According to PET-OMAD-S (machine-learned potential), Tl2Ga2SeTe2S in Pm (remark: doubtful: the cell and its end members may not have kept one structure) has a ΔH_mix relative to Tl2Ga2SeTe3 (Pma2) and Tl2Ga2SeS3 (Pma2) of 11.49 meV per atom.